formula  space group  method  hole mass (harmonic mean over directions) [m_e]
Pb<sub>5</sub>Ge<sub>3</sub>O<sub>8</sub>  No. 8  LDA  3.163